1. gas-phase reaction between RuO$_4$ and H$_2$ yielding the addition product RuH(O)$_3$(OH): transition-state theory with Eckart tunneling on r2SCAN-D4//ωB97X-D3(BJ) (remark: not checked against measurements; may be far slower at low pressure) log10 of the rate constant in cm³ molecule⁻¹ s⁻¹ (100 °C, high-pressure limit) -40.5, log10 of the rate constant in cm³ molecule⁻¹ s⁻¹ (200 °C, high-pressure limit) -35.3, log10 of the rate constant in cm³ molecule⁻¹ s⁻¹ (300 °C, high-pressure limit) -31.4, log10 of the rate constant in cm³ molecule⁻¹ s⁻¹ (400 °C, high-pressure limit) -28.5
2. gas-phase reaction Hf(CH3)2Cp2 + SiH(NH2)3 → HfH(CH3)Cp2 + Si(CH3)(NH2)3, second reactant: a molecular model of a hydride on nitride; surface modeled: silicon nitride: transition-state theory with Eckart tunneling on PW6B95-D3(BJ)//ωB97X-D3(BJ) (remark: not checked against measurements) log10 of the rate constant in cm³ molecule⁻¹ s⁻¹ (100 °C, high-pressure limit) -26.4, log10 of the rate constant in cm³ molecule⁻¹ s⁻¹ (200 °C, high-pressure limit) -24.5, log10 of the rate constant in cm³ molecule⁻¹ s⁻¹ (300 °C, high-pressure limit) -23.2, log10 of the rate constant in cm³ molecule⁻¹ s⁻¹ (400 °C, high-pressure limit) -22.4
3. bimolecular gas-phase exchange MoOCl$_3$ + Si$_2$H$_6$ → MoH(O)Cl$_2$ + SiH$_3$SiH$_2$Cl: transition-state theory with Eckart tunneling on PBE0-D3(BJ)//ωB97X-D3(BJ) (remark: not checked against measurements) log10 of the rate constant in cm³ molecule⁻¹ s⁻¹ (100 °C, high-pressure limit) -21.6, log10 of the rate constant in cm³ molecule⁻¹ s⁻¹ (200 °C, high-pressure limit) -20.2, log10 of the rate constant in cm³ molecule⁻¹ s⁻¹ (300 °C, high-pressure limit) -19.2, log10 of the rate constant in cm³ molecule⁻¹ s⁻¹ (400 °C, high-pressure limit) -18.5
4. gas-phase reaction HfCpCl3 + Si(CH3)(OSiH3)3 → Hf(CH3)Cl3 + Si(OSiH3)3(cyclo[CHCHCHCHCH]), second reactant: a molecular model of a methyl; surface modeled: a low-k organosilicate: transition-state theory with Eckart tunneling on PBE0-D3(BJ)//ωB97X-D3(BJ) (remark: not checked against measurements; another of the model's groups binds in the highest saddle, which may lie too low; part of the path wasn't followed, so the barrier may be higher) log10 of the rate constant in cm³ molecule⁻¹ s⁻¹ (100 °C, high-pressure limit) -49.9, log10 of the rate constant in cm³ molecule⁻¹ s⁻¹ (200 °C, high-pressure limit) -43.1, log10 of the rate constant in cm³ molecule⁻¹ s⁻¹ (300 °C, high-pressure limit) -38.6, log10 of the rate constant in cm³ molecule⁻¹ s⁻¹ (400 °C, high-pressure limit) -35.4
5. gas-phase protolysis NiCp2 + HCl → NiCpCl + CpH: transition-state theory with Eckart tunneling on PBE0-D3(BJ)//ωB97X-D3(BJ) (remark: the same calculation in ωB97M-V missed its lab check on rates; part of the path wasn't followed, so the barrier may be higher) log10 of the rate constant in cm³ molecule⁻¹ s⁻¹ (100 °C, high-pressure limit) -17.6, log10 of the rate constant in cm³ molecule⁻¹ s⁻¹ (200 °C, high-pressure limit) -16.5, log10 of the rate constant in cm³ molecule⁻¹ s⁻¹ (300 °C, high-pressure limit) -15.7, log10 of the rate constant in cm³ molecule⁻¹ s⁻¹ (400 °C, high-pressure limit) -15.1
6. the gas-phase protolysis TaF5 + HI → TaF4I + HF: transition-state theory with Eckart tunneling on CCSD(T)//ωB97X-D3(BJ) (remark: the same calculation in ωB97M-V missed its lab check on rates; its basis overbinds saddles with such heavy atoms, so the barrier is probably too low) log10 of the rate constant in cm³ molecule⁻¹ s⁻¹ (100 °C, high-pressure limit) -18.5, log10 of the rate constant in cm³ molecule⁻¹ s⁻¹ (200 °C, high-pressure limit) -17.3, log10 of the rate constant in cm³ molecule⁻¹ s⁻¹ (300 °C, high-pressure limit) -16.5, log10 of the rate constant in cm³ molecule⁻¹ s⁻¹ (400 °C, high-pressure limit) -15.9
7. gas-phase reaction H2O + cyclo[NHSiH2NHSiH2] → NH2SiH2NHSiH2OH, second reactant: a molecular model of a silazane ring of two Si; surface modeled: silicon nitride: transition-state theory with Eckart tunneling on PW6B95-D3(BJ)//ωB97X-D3(BJ) (remark: not checked against measurements; a structure keeps a stray imaginary mode) log10 of the rate constant in cm³ molecule⁻¹ s⁻¹ (100 °C, high-pressure limit) -21.6, log10 of the rate constant in cm³ molecule⁻¹ s⁻¹ (200 °C, high-pressure limit) -19.9, log10 of the rate constant in cm³ molecule⁻¹ s⁻¹ (300 °C, high-pressure limit) -18.8, log10 of the rate constant in cm³ molecule⁻¹ s⁻¹ (400 °C, high-pressure limit) -17.9
8. gas-phase protolysis CoCp2 + HCOOH → Co(HCOO)Cp + CpH: transition-state theory with Eckart tunneling on r2SCAN-D4//ωB97X-D3(BJ) (remark: the same calculation in ωB97M-V missed its lab check on rates; part of the path wasn't followed, so the barrier may be higher; needs a change of spin, so may be far slower) log10 of the rate constant in cm³ molecule⁻¹ s⁻¹ (100 °C, quartet path, high-pressure limit) -22.8, log10 of the rate constant in cm³ molecule⁻¹ s⁻¹ (200 °C, quartet path, high-pressure limit) -20.8, log10 of the rate constant in cm³ molecule⁻¹ s⁻¹ (300 °C, quartet path, high-pressure limit) -19.4, log10 of the rate constant in cm³ molecule⁻¹ s⁻¹ (400 °C, quartet path, high-pressure limit) -18.4
9. bimolecular gas-phase exchange MoO$_2$Cl$_2$ + Si$_2$H$_6$ → MoH(O)$_2$Cl + SiH$_3$SiH$_2$Cl: transition-state theory with Eckart tunneling on PW6B95-D3(BJ)//ωB97X-D3(BJ) (remark: not checked against measurements) log10 of the rate constant in cm³ molecule⁻¹ s⁻¹ (100 °C, high-pressure limit) -29.0, log10 of the rate constant in cm³ molecule⁻¹ s⁻¹ (200 °C, high-pressure limit) -25.9, log10 of the rate constant in cm³ molecule⁻¹ s⁻¹ (300 °C, high-pressure limit) -23.9, log10 of the rate constant in cm³ molecule⁻¹ s⁻¹ (400 °C, high-pressure limit) -22.4
10. gas-phase reaction between VOCl$_3$ and CH$_3$OH yielding the addition product V(CH$_3$O)(OH)Cl$_3$: transition-state theory with Eckart tunneling on PW6B95-D3(BJ)//ωB97X-D3(BJ) (remark: not checked against measurements; may be far slower at low pressure) log10 of the rate constant in cm³ molecule⁻¹ s⁻¹ (100 °C, high-pressure limit) -29.8, log10 of the rate constant in cm³ molecule⁻¹ s⁻¹ (200 °C, high-pressure limit) -26.7, log10 of the rate constant in cm³ molecule⁻¹ s⁻¹ (300 °C, high-pressure limit) -24.5, log10 of the rate constant in cm³ molecule⁻¹ s⁻¹ (400 °C, high-pressure limit) -23.0
11. homogeneous gas-phase silylation step IrCl(CO)$_3$ + SiH$_4$ → Ir(SiH$_3$)(CO)$_3$ + HCl: transition-state theory with Eckart tunneling on PBE0-D3(BJ)//ωB97X-D3(BJ) (remark: not checked against measurements) log10 of the rate constant in cm³ molecule⁻¹ s⁻¹ (100 °C, high-pressure limit) -20.6, log10 of the rate constant in cm³ molecule⁻¹ s⁻¹ (200 °C, high-pressure limit) -19.0, log10 of the rate constant in cm³ molecule⁻¹ s⁻¹ (300 °C, high-pressure limit) -18.0, log10 of the rate constant in cm³ molecule⁻¹ s⁻¹ (400 °C, high-pressure limit) -17.2
12. the gas-phase addition MoO2F2 + H2 → MoH(O)(OH)F2: transition-state theory with Eckart tunneling on r2SCAN-D4//ωB97X-D3(BJ) (remark: not checked against measurements; may be far slower at low pressure) log10 of the rate constant in cm³ molecule⁻¹ s⁻¹ (100 °C, high-pressure limit) -31.9, log10 of the rate constant in cm³ molecule⁻¹ s⁻¹ (200 °C, high-pressure limit) -27.9, log10 of the rate constant in cm³ molecule⁻¹ s⁻¹ (300 °C, high-pressure limit) -25.2, log10 of the rate constant in cm³ molecule⁻¹ s⁻¹ (400 °C, high-pressure limit) -23.2
13. gas-phase reaction Al(CH3CH(CH3)O)(CH3)2 + HOSiH2OSiH2OH → Al(OSiH2OSiH2OH)(CH3CH(CH3)O)(CH3) + CH4, path: direct proton transfer from the second OH; second reactant: a molecular model of a pair of neighbouring silanols; surface modeled: silica: transition-state theory with Eckart tunneling on PW6B95-D3(BJ)//ωB97X-D3(BJ) (remark: not checked against measurements; overstated, as the saddle lies below the reactants) log10 of the rate constant in cm³ molecule⁻¹ s⁻¹ (100 °C, high-pressure limit) -11.2, log10 of the rate constant in cm³ molecule⁻¹ s⁻¹ (200 °C, high-pressure limit) -12.5, log10 of the rate constant in cm³ molecule⁻¹ s⁻¹ (300 °C, high-pressure limit) -13.4, log10 of the rate constant in cm³ molecule⁻¹ s⁻¹ (400 °C, high-pressure limit) -14.0
14. bimolecular gas-phase exchange Ni(CH$_2$CHCH$_2$)$_2$ + AlH$_3$ → NiH(CH$_2$CHCH$_2$) + AlH$_2$(CH$_2$CHCH$_2$): transition-state theory with Eckart tunneling on PW6B95-D3(BJ)//ωB97X-D3(BJ) (remark: not checked against measurements; in ωB97M-V at 300 °C it's limited by the products' separation, so only an upper bound; overstated, as the saddle lies below the reactants; the pair may be trapped as a complex) log10 of the rate constant in cm³ molecule⁻¹ s⁻¹ (100 °C, high-pressure limit) -22.4, log10 of the rate constant in cm³ molecule⁻¹ s⁻¹ (200 °C, high-pressure limit) -19.1, log10 of the rate constant in cm³ molecule⁻¹ s⁻¹ (300 °C, high-pressure limit) -16.9, log10 of the rate constant in cm³ molecule⁻¹ s⁻¹ (400 °C, high-pressure limit) -15.3
15. gas-phase reaction SiCl(CH3)3 + cyclo[CH2SiH2CH2SiH2] → Si(CH3)3(CH2SiH2CH2SiH2Cl), second reactant: a molecular model of a carbosilane ring of two Si; surface modeled: a low-k organosilicate: transition-state theory with Eckart tunneling on ωB97M-V//ωB97X-D3(BJ) (remark: not checked against measurements; another of the model's groups binds in the highest saddle, which may lie too low) log10 of the rate constant in cm³ molecule⁻¹ s⁻¹ (100 °C, high-pressure limit) -43.0, log10 of the rate constant in cm³ molecule⁻¹ s⁻¹ (200 °C, high-pressure limit) -37.2, log10 of the rate constant in cm³ molecule⁻¹ s⁻¹ (300 °C, high-pressure limit) -33.4, log10 of the rate constant in cm³ molecule⁻¹ s⁻¹ (400 °C, high-pressure limit) -30.6
16. bimolecular gas-phase exchange SnCl$_4$ + SiH$_2$I$_2$ → SnCl$_3$I + SiH$_2$ClI: transition-state theory with Eckart tunneling on PW6B95-D3(BJ)//ωB97X-D3(BJ) (remark: not checked against measurements) log10 of the rate constant in cm³ molecule⁻¹ s⁻¹ (100 °C, high-pressure limit) -27.2, log10 of the rate constant in cm³ molecule⁻¹ s⁻¹ (200 °C, high-pressure limit) -24.6, log10 of the rate constant in cm³ molecule⁻¹ s⁻¹ (300 °C, high-pressure limit) -22.9, log10 of the rate constant in cm³ molecule⁻¹ s⁻¹ (400 °C, high-pressure limit) -21.6